Computed values

[r2SCAN] Si3Ge:Tl (P-4m2, 4.17% of Si sites, [Tl] = 1.5×10²¹ cm⁻³), chemically ordered alloy, supercell of neutral dopants, mm2 dopant site with 2 Si and 2 Ge nearest neighbors, lattice constants from undoped r2SCAN, SOC not included (remark: not checked against measurements; another form is close in energy, and other methods may prefer it): Ec(0.33 of Γ→Z) − E_CBM in the undoped host = 0.189 eV, shift on doping of the conduction valley located 0.33 of the way from Γ to Z relative to the conduction band minimum = 0.000 eV